{"formula": "WTiO4", "sg": "Imm2, no. 44", "case": "+1.2% biaxial strain in the (001) plane", "xc": "GGA-PBEsol", "first-shell W bond distance (max.) [Å]": 2.023, "strain perpendicular to the (001) plane [%]": -2.354}
{"formula": "CsNaCl2", "sg": "Cmcm", "xc": "PET-OMat-S (machine-learned potential)", "remark": "without LO-TO splitting", "highest-frequency Γ mode without LO–TO splitting [cm⁻¹]": 199}
{"formula": "Ba2PbSn3O9", "sg": "P4/mmm, no. 123", "xc": "GGA-PBEsol", "electron effective mass m* [m₀]": 0.19}
{"formula": "BePbAs2", "sg": "R3m", "xc": "r²SCAN", "N(E) within ~0.2 eV of EF [states/eV per atom]": 0.092}
{"formula": "Tl3ClBr2", "sg": "P-6m2, no. 187", "xc": "WC", "mh* (harmonic average over directions) [m₀]": 0.421}
{"formula": "AuAg2Bi2", "sg": "Cmce, no. 64", "case": "-2.4% biaxial strain in the (100) plane", "xc": "GGA-PBEsol", "strain energy per atom [meV per atom]": 11.28, "mean biaxial stress (tension positive) [GPa]": -3.732}
{"formula": "GeSc4Te7", "sg": "P-3m1", "xc": "LDA (VWN)", "mh* (harmonic average over directions) [m₀]": 0.392}
{"formula": "tungsten(IV) telluride", "case": "2D slab", "xc": "r²SCAN", "remark": "without LO-TO splitting", "highest-frequency Γ mode without LO–TO splitting [cm⁻¹]": 246}